First-principles data

With ωB97M-V//ωB97X-D3(BJ), we obtain for the gas-phase dissociation GeCl4(NH3)⁻ (in loosely held pieces) → GeCl3(NH3)⁻ (as loosely held pieces) + Cl (remark: not checked against measurements) a ΔE_diss(0 K) of 1.78 eV. Calculations on the gas-phase dissociation SeH(SH)⁺ → SeH⁺ + SH with ωB97M-V//ωB97X-D3(BJ) (remark: not checked against measurements) yield a ΔE_diss(0 K) of 3.33 eV. With ωB97M-V//ωB97X-D3(BJ), we obtain for Mg(NH2)⁻ formation by gas-phase elimination of atomic I from MgI(NH2)⁻ (remark: not checked against measurements) a ΔE_diss(0 K) of 3.11 eV. Calculations on the reaction SO2Cl⁺(g) → SOCl(g) + O⁺(g) with ωB97M-V//ωB97X-D3(BJ) (remark: not checked against measurements) yield a ΔE_diss(0 K) of 7.45 eV.